Simulation summary

BaHfAs2 (R-3m) by HSE06 → DOS within ~0.2 eV of E_F 0.093 states/eV per atom, Voigt–Reuss–Hill shear modulus 43.34 GPa, Young's modulus (Voigt–Reuss–Hill average) 107.4 GPa, elastic modulus C11 117.6 GPa, elastic modulus C12 32.63 GPa, elastic modulus C13 46.60 GPa
ZrRh2Li (P4/mmm) by LDA → DOS within ~0.2 eV of E_F 0.440 states/eV per atom, Fermi velocity averaged over the Fermi surface 5.163 10⁵ m/s
Y3Ru2In intermetallic (P4/mmm, No. 123), biaxial ε_∥ = +2%, (110) plane by PBEsol → DOS within ~0.2 eV of E_F 0.536 states/eV per atom, energy relative to the unstrained structure 6.250 meV atom⁻¹, average in-plane stress (tensile positive) 2.243 GPa
Sc4PtAg3 (P4/mmm) by LDA → DOS within ~0.2 eV of E_F 0.826 states/eV per atom
rutile TaO2 by AM05 → DOS within ~0.2 eV of E_F 0.398 states/eV per atom
ScPd4CuGa2 (P4/mmm) by rev-vdW-DF2 → DOS within ~0.2 eV of E_F 0.495 states/eV per atom
VWRhNi intermetallic (Pmmm, No. 47) by mBEEF → DOS within ~0.2 eV of E_F 0.572 states/eV per atom, Fermi velocity averaged over the Fermi surface 4.922 10⁵ m/s
mercury boride Hg2B (P-3m1, No. 164) by HSE06 → DOS within ~0.2 eV of E_F 0.290 states/eV per atom
Hf4Fe (I4/m), at 6 GPa by r²SCAN → DOS within ~0.2 eV of E_F 0.919 states/eV per atom, spin polarization near the Fermi level 1.48 %, maximum local spin moment 1.118 μ_B
Sr2Cu (I4/mcm) by SCAN → DOS within ~0.2 eV of E_F 0.804 states/eV per atom
InZn2 intermetallic (C2/m, No. 12) by LDA → DOS within ~0.2 eV of E_F 0.277 states/eV per atom
LaGaZn intermetallic (C2/m, No. 12), lattice parameters set to LaGaAl values by LDA → DOS within ~0.2 eV of E_F 0.683 states/eV per atom
tungsten titanium carbide WTi3C4 (I4/mmm, No. 139) by PBEsol → DOS within ~0.2 eV of E_F 0.290 states/eV per atom
calcium lanthanum oxide Ca2LaO3 (P-3m1, No. 164) by HSE06 → DOS within ~0.2 eV of E_F 0.172 states/eV per atom
strontium silver platinum germanide SrAg2PtGe (I4mm, No. 107) by r²SCAN → DOS within ~0.2 eV of E_F 0.458 states/eV per atom, polarization-averaged intraband plasma energy 4.961 eV, unscreened plasma energy in the basal plane 4.458 eV, ħω_p,c 5.838 eV, orientation-averaged ρλ product 13.45 10⁻¹⁶ Ω m², ρ_0λ within the basal plane 16.38 10⁻¹⁶ Ω m²
LaPt3Zn2 intermetallic (P6/mmm, No. 191) by HSEsol → DOS within ~0.2 eV of E_F 0.252 states/eV per atom
RuRhPtAl3 (Amm2), -3% biaxial strain in the (001) plane by AM05 → DOS within ~0.2 eV of E_F 0.205 states/eV per atom
Ir2Ni4In2BC (I4/mmm) by optB86b-vdW → DOS within ~0.2 eV of E_F 0.553 states/eV per atom
Nb7Mo intermetallic (P4/mmm, No. 123) by PBEsol → DOS within ~0.2 eV of E_F 1.298 states/eV per atom
ordered Ba2Sb0.5P0.5 (P4/mmm, No. 123), lattice parameters set to Ba4AsP values by r²SCAN → DOS within ~0.2 eV of E_F 0.525 states/eV per atom, polarization-averaged intraband plasma energy 2.216 eV, unscreened plasma energy in the basal plane 2.171 eV, ħω_p,c 2.305 eV, orientation-averaged ρλ product 41.48 10⁻¹⁶ Ω m², ρ_0λ within the basal plane 41.60 10⁻¹⁶ Ω m²
HfTi3Cu2 (P4mm) by r2SCAN+SOC → DOS within ~0.2 eV of E_F 0.488 states/eV per atom
Y3Zn2 (Cmmm) by PBEsol → DOS within ~0.2 eV of E_F 1.368 states/eV per atom, Voigt–Reuss–Hill shear modulus 19.62 GPa, Young's modulus (Voigt–Reuss–Hill average) 52.16 GPa, polarization-averaged intraband plasma energy 3.061 eV, orientation-averaged ρλ product 14.58 10⁻¹⁶ Ω m², Poisson's ratio (Hill) 0.330
Na2AgAuSe2 (P-6m2) by MS2 → DOS within ~0.2 eV of E_F 0.036 states/eV per atom
Ba2Ag3Ga (Pmm2) by LDA → DOS within ~0.2 eV of E_F 0.642 states/eV per atom
ordered Hf0.5Ti0.5Ge2 (Amm2, No. 38), biaxial ε_∥ = -1.2%, (001) plane by HISS+SOC → DOS within ~0.2 eV of E_F 0.209 states/eV per atom, energy relative to the unstrained structure 4.463 meV atom⁻¹, average in-plane stress (tensile positive) -3.650 GPa
zirconium nitride Zr2N (P-3m1, No. 164) by SCAN → DOS within ~0.2 eV of E_F 0.911 states/eV per atom, Fermi velocity averaged over the Fermi surface 2.707 10⁵ m/s
BaGa5 (P6/mmm) by PBEsol → DOS within ~0.2 eV of E_F 0.473 states/eV per atom, polarization-averaged intraband plasma energy 6.040 eV, unscreened plasma energy in the basal plane 7.013 eV, ħω_p,c 3.325 eV, orientation-averaged ρλ product 11.79 10⁻¹⁶ Ω m², ρ_0λ within the basal plane 9.242 10⁻¹⁶ Ω m²
ordered In0.5Ga0.5Pd (Cmcm, No. 63) by r²SCAN → DOS within ~0.2 eV of E_F 0.311 states/eV per atom
B19 RhMo by optB88-vdW → DOS within ~0.2 eV of E_F 0.835 states/eV per atom, Fermi velocity averaged over the Fermi surface 4.907 10⁵ m/s
BaMn2Sn2 intermetallic (I4/mmm, No. 139) by r²SCAN → DOS within ~0.2 eV of E_F 0.221 states/eV per atom, maximum local spin moment 4.099 μ_B
HfNi2Si2 (I4/mmm) by WC → DOS within ~0.2 eV of E_F 0.524 states/eV per atom
3R-TaSe2 (R3m, No. 160), under +4.5% shear between [1-100] and [11-20] by LDA (VWN) → DOS within ~0.2 eV of E_F 0.804 states/eV per atom, Fermi velocity averaged over the Fermi surface 2.662 10⁵ m/s